We ran HSE06 on a neutral missing Ge atom (12-fold site) in Sc<sub>10</sub>Ge<sub>4</sub>N<sub>3</sub> in I4/mmm, tetragonal (34-atom simulation cell) and found that its near-Fermi-level density of states (DOS, window half-width ≈ 0.4 eV) is 0.547 states/eV per atom. We ran PBEsol on As at the Sn position (site 5 of 6) in Sn<sub>3</sub>Ge<sub>3</sub>Si in Cm, monoclinic (site fraction 1/18) and found that its near-Fermi-level density of states (DOS, window half-width ≈ 0.4 eV) is 0.184 states/eV per atom. When NdOBr in P4/nmm, tetragonal is calculated with HISS, the maximum atom-resolved spin moment is 2.920 μ_B. We ran rSCAN on rock-salt AlP in Fm-3m and found that its atomic volume is 16 Å³ per atom.